First-principles data

* AgGeAsSe₃ [Cc], (111) face: r²SCAN surface formation energy 0.30 J m-2
* CuB₃S₄ [C2/m], (713̄) face: r²SCAN surface formation energy 0.63 J m-2
* zinc-blende BP [F-43m], (110) surface: r²SCAN surface formation energy 2.10 J m-2
* lanthanum gold telluride La₅AuTe₄ [I4/m], (100) face: r²SCAN surface formation energy 0.67 J m-2
* CuBe₂BS₄ [I4̄2m], (102) face: r2SCAN+rVV10 surface formation energy 0.80 J m-2
* zirconium osmium platinum antimonide Zr₂OsPtSb₂ [P4̄m2], (100) face: r²SCAN (remark: may be polar) surface formation energy 1.70 J m-2
* hafnium copper silicide HfCuSi [I4/mmm], (110) face: r²SCAN surface formation energy 1.97 J m-2
* aluminum oxyfluoride [P6̄m2], (112̄0) face: r²SCAN surface formation energy 0.62 J m-2
* magnesium germanium nitride [I4̄2d], (116) face: r2SCAN+rVV10 (remark: may be polar) surface formation energy 2.64 J m-2
* Sn₄Si₂Se₃S₅ [P1], (011) face: r2SCAN+rVV10 surface formation energy 0.29 J m-2
* YGe₂Si [Cmcm], (131) face: r2SCAN+rVV10 surface formation energy 1.15 J m-2
* intermetallic YHfPd₆ [Fm3̄m], (111) face: r²SCAN surface formation energy 1.73 J m-2